[r2SCAN molecular dynamics] hydroxylated monoclinic HfO₂(1̄11) surface (terminal OH 2.3 nm⁻², bridging OH 2.3 nm⁻²) after OH-to-F substitution of 3.1 nm⁻², recoil ejection of HfF from the surface, outward-normal kick to the whole HfF group incl. shared ligands, 6 Hf-O and 1 F-Hf bonds to the surface, Hf 2.66 Å below the highest atom, 1.31 nm² cell, 0 K, one trajectory, 22.49 eV recoil, departing fragment = kicked atoms plus ligands that stayed on them, minus any that broke away (remark: may be off, as the trajectory didn't conserve energy well): rise of the departing fragment (at 11.8 fs) = 0.54 Å, rise of the departing fragment (at 23.8 fs) = 1.06 Å, rise of the departing fragment (at 35.8 fs) = 1.53 Å, rise of the departing fragment (at 49.3 fs) = 2.01 Å, rise of the departing fragment (at 65.8 fs) = 2.54 Å, rise of the departing fragment (at 82.3 fs) = 3.04 Å